Simulation summary

## Si0.5Ge0.5(100)-(2×1) with one H on each dimer atom, after exchanging 3.3 H per nm² for F, 1.23 nm² cell
r2SCAN+rVV10 results
remark: one random arrangement of the alloy
⟨q_Bader⟩ before modification, surface Si sites taking up 1 added F: 0.86 e
mean Bader charge of surface Si bonded to 1 added F, after modification: 1.03 e
mean interatomic distance prior to modification along the retained back-bonds to Ge and Si neighbours, for surface Si later bound to 1 newly introduced F: 2.398 Å
post-modification mean length of intact back-bonds to Ge and Si at surface Si sites with 1 added F: 2.399 Å

## dissociation of RuOF3 into RuF3 and O in the gas phase
CCSD(T)//ωB97X-D3(BJ) results
remark: not checked against measurements; some of this molecule's thresholds have a large triples correction
bond strength (BDE, 0 K): 4.04 eV

## F-adsorbed ScAl(110) surface in the CsCl structure, 1 F atom per cell, 128 Å² surface cell
r2SCAN + Boltzmann transport results
remark: this method missed its lab check on pure metals; the bare face reconstructs in this cell
1 − p, with p the Fuchs specularity parameter (0 for specular reflection): 0.174
excess resistivity × film thickness per surface, thick-film limit, mean over current directions: 6.58 μΩ cm nm
excess resistivity × film thickness per surface, thick-film limit, for current flow along [001]: 5.64 μΩ cm nm
excess resistivity × film thickness per surface, thick-film limit, for current flow along [1-10]: 7.48 μΩ cm nm
σ_diff per defect: 17.0 Å²
Δ(ρt)/nd with nd in nm⁻² (clean surface as reference): 6.42 μΩ cm nm

## gas-phase reaction Pt(MeCp)(CH3)3 → Pt(MeCp)(CH3)2 + CH3
PBE0-D3(BJ) results
remark: not checked against measurements
molar enthalpy of reaction at 298 K: 212.5 kJ/mol
ΔrS(298 K, 1 bar): 172 J/(mol K)

## Ni(CH3CH(CH3)NC(CH3)NC(CH3)CH3)(iPr-amd) adsorbed on Al/Ni-terminated NiAl(110), iPr-amd: N,N'-diisopropylacetamidinate
rev-vdW-DF2 results
remark: some starts fell apart, so it may be short-lived
shortest Ni-Ni bond length at the adsorbate/surface interface: 2.34 Å
smallest bond length between Ni of the adsorbate and Al of the surface: 2.49 Å
smallest bond length between C of the adsorbate and Al of the surface: 2.10 Å
smallest bond length between N of the adsorbate and Ni of the surface: 2.00 Å
smallest bond length between N of the adsorbate and Al of the surface: 1.98 Å
max. C-C bond length (adsorbate): 1.53 Å

## SiO2(101) (α-cristobalite) with a surface hydroxyl density of 4.9 nm⁻² in the form of single silanols, etch step (*O)SiF3 + H2O(g) → *OH + SiF3(OH)(g) (H2O breaking the last Si-O back bond; once the site has reacted with 2 HF), 1.63 nm² cell
r2SCAN+rVV10 results
silicon-oxygen distance in the transition-state geometry, for the bond that forms: 1.73 Å
oxygen-hydrogen distance in the transition-state geometry, for the bond that forms: 1.24 Å
oxygen-hydrogen distance in the transition-state geometry, for the bond that breaks: 1.20 Å
silicon-oxygen distance in the transition-state geometry, for the bond that breaks: 1.91 Å
lower limit of the imaginary vibrational frequency at the transition state: 1091 cm^-1

## cubic C1 Ti1 [Fm-3m, No. 225], silver substituting for titanium (Ag_Ti)
optB86b-vdW on r2SCAN geometries results
remark: not checked against measurements
Ag impurity formation energy, referenced to bulk Ag and bulk Ti: 7.45 eV

## bare Si(001)-2×1, band of the antisymmetric B-H stretch of BH2 bonded to two Ge (one mode per cell) at the reacting site after the step BH3(g) → BH2* + H* (at the two atoms of one dimer (bare Ge and bare Ge)), 2.4 nm² cell
rev-vdW-DF2 results
remark: the product may have lower forms
wave number (harmonic): 2549 cm^-1

## reaction Ti(CH3CH(CH2)CH3)(N(CH3)2)2Cl* + H* → Ti(N(CH3)2)2Cl* + CH3CH(CH3)CH3* on Al-terminated γ-TiAl(110)
rev-vdW-DF2 results
remark: this method puts whole depositions too far uphill
ΔE of reaction with adsorbates at infinite separation: -0.49 eV

## acid hydrolysis of the Si–O bond in Si(OH)3-OGa(OH)2(H2O) (gallium silicate cluster model) with H3O⁺ in aqueous solution, 3 further explicit waters, etchant at 1 mol/L, associative path
r2SCAN-D4/SMD//B3LYP-D4 results
remark: this method missed its lab check; the metal has fewer neighbors than in many solids, so may react far more easily than its film; the metal may hold too few waters; forms with a further bridge, which can be much lower, were left out
Gibbs free energy barrier at 25 °C (largest rise from the reactants or any preceding minimum): 64.2 kJ/mol
log10 of the pseudo-first-order Eyring rate constant per bond in s⁻¹ at 25 °C and 1 mol/L etchant: 1.5

## reactant complex of the gas-phase ligand exchange Sc(MeCp)3 + AlH3 → ScH(MeCp)2 + AlH2(MeCp), singlet
PW6B95-D3(BJ)//ωB97X-D3(BJ) results
remark: not checked against measurements
H − H(separated reactants) at 298 K: -67.0 kJ/mol

## an O vacancy near the interface of amorphous HfO2 on amorphous Al2O3, 1.7 Å into the amorphous HfO2 from interface 2, at a site bonded to 1 Al + 2 Hf
r2SCAN meta-GGA results
remark: one site in one model; the glass itself may hold the carrier; includes a wider rearrangement of the stack; the carrier is trapped on other atoms nearby; not converged with the cell's size; the same calculation in HSE06 missed its lab check
ε(+1/0) − E_VBM, a-HfO2: 4.17 eV

## gas-phase reaction MoI2 → MoI + I
a collision-limit estimate on r2SCAN-D4//PBE0-D3(BJ) results
remark: not checked against measurements
upper limit of log10 k∞ (k∞ in s⁻¹) at 200 °C: -12.3
upper limit of log10 k∞ (k∞ in s⁻¹) at 300 °C: -7.4
upper limit of log10 k∞ (k∞ in s⁻¹) at 400 °C: -4.0

## an isolated pair of neutral As and Pd atoms, lowest electronic state found, head-on collision, by centre-of-mass energy
scalar-relativistic r2SCAN results
remark: not checked against measurements
classical turning point at 1000 eV: 0.633 Å
classical turning point at 3000 eV: 0.4578 Å

## bare amorphous InGaZnO4, surface O atom (bonded to 3 Zn, and to Ga of the adsorbate; 1.7 Å below the adsorbate-free surface's top heavy atom) beside reacted GaEt3 (split into C4H10Ga (on O) and C2H5 (on Ga)), coverage 0.86 per nm²
HSE06 ΔSCF on r2SCAN+rVV10 geometries results
remark: its lab check passed, but had no case like this; one small patch, and a learned potential made the glass; other products may be lower
O 1s binding energy (referenced to the vacuum level of the adsorbate-free surface, calibrated to one measured line): 535.96 eV
EB(O 1s) − EB(substrate O 1s): -0.09 eV

## amorphous indium gallium zinc oxide with an atomic ratio of In:Ga:Zn = 5:1:6, O atom (bonded to 1 In and 3 Zn; 3.48 Å from the defect) at an O vacancy (charge +2; the missing O was bonded to 2 In and 2 Zn; nearest metals In at 2.5 Å, Zn at 2.6 Å, Zn at 2.6 Å, Zn at 2.6 Å and In at 2.7 Å)
r2SCAN meta-GGA results
remark: not checked against measurements; a learned potential made the glass; without the cell's charged background, about 0.2 eV higher per unit of positive charge; with the core hole its sign may differ
O 1s binding energy shift without final-state effects, relative to the O average in the defect-free film: 0.67 eV
initial-state contribution to the O 1s binding energy shift, referenced to the same atom with no defect present: 0.38 eV

## C3H7NO2S dissolved in water, singlet, protonated at amine N and thiol S; ligand, in any protonation state: L-cysteinate
B3LYP-D4/C-PCM with no outer waters results
length of the N–H bond to the most positive H atom: 1.030 Å
ZPE: 285.5 kJ/mol

## reaction Ru(cymene)* + O* → Ru(cyclo[C(CH(CH2)(CH3))CHCHC(CH3)CHCH])* + OH* on Ru(10-15), cymene: p-cymene
harmonic transition-state theory on optB88-vdW//rev-vdW-DF2 results
remark: the same calculation in rev-vdW-DF2 missed its lab check on barriers
log10 of the forward rate constant in site⁻¹ s⁻¹ at 200 °C and unit coverages: -2.9
log10 of the forward rate constant in site⁻¹ s⁻¹ at 300 °C and unit coverages: -0.1
log10 of the forward rate constant in site⁻¹ s⁻¹ at 400 °C and unit coverages: 1.8
log10 of the backward rate constant in site⁻¹ s⁻¹ at 300 °C and unit coverages: -0.4

## non-crystalline Ga-Zn oxide of metal composition Ga:Zn = 1:5, O atom (bonded to 1 Ga and 2 Zn; 3.91 Å from the defect) at an O vacancy (charge +2; the missing O was bonded to 1 Ga and 2 Zn; nearest metals Zn at 2.0 Å, Ga at 2.0 Å, Zn at 2.5 Å, Zn at 3.2 Å and Ga at 3.2 Å)
r2SCAN meta-GGA results
remark: such values missed their lab check; a learned potential made the glass
C_Q(¹⁷O): 3.97 MHz
quadrupole asymmetry parameter η: 0.68

## surface step AlH3(N(CH3)3)* → AlH2(N(CH3)3)* + H* on the Ir(111) surface
rev-vdW-DF2 results
remark: this method puts whole depositions too far uphill
ΔE of reaction with adsorbates at infinite separation: -0.08 eV

## amorphous indium gallium zinc oxide with an atomic ratio of In:Ga:Zn = 10:1:1, O atom (bonded to 4 In; 2.91 Å from the defect) at interstitial H (charge +1; as a hydroxyl; nearest metals In at 2.5 Å, In at 2.7 Å, Ga at 2.7 Å, In at 2.8 Å and In at 2.9 Å)
LAK on r2SCAN geometries results
remark: such values missed their lab check; a learned potential made the glass; includes a lasting rearrangement of the glass
C_Q(¹⁷O): 1.45 MHz

## gas-phase dissociative electron attachment e⁻ + P(OEt)2 → P(OEt)⁻ + OEt
r2SCAN-D4//ωB97X-D3(BJ) results
remark: not checked against measurements; a structure keeps a stray imaginary mode
thermochemical onset at 0 K: 2.74 eV

## reaction Si2H6* + Br* → SiH3SiH2* + HBr* on Si-terminated ZrSi2(021) (axes c < a < b)
harmonic transition-state theory on optB88-vdW//rev-vdW-DF2 results
remark: the same calculation in rev-vdW-DF2 missed its lab check on barriers; a pose with a barely broken bond is lower; probably too high; only an estimate, as no saddle converged
log10 of the forward rate constant in site⁻¹ s⁻¹ at 200 °C and unit coverages: 3.1
log10 of the forward rate constant in site⁻¹ s⁻¹ at 300 °C and unit coverages: 5.0
log10 of the forward rate constant in site⁻¹ s⁻¹ at 400 °C and unit coverages: 6.3

## cubic W [Im-3m, No. 229], Hf substituting for W at the unstable stacking fault for 1/2[1-11] slip on (110)
r2SCAN meta-GGA results
net atomic charge of Hf from Bader analysis, site nearest the fault plane: 1.29 e
d_min(Hf–X) at the site nearest the fault plane, X = any neighboring atom: 2.796 Å
Bader charge of Hf far from the fault: 1.30 e
Hf nearest-neighbour distance far from the fault plane: 2.786 Å
relaxation volume Ω_rel in the bulk-like region distant from the fault: 3.6 Å3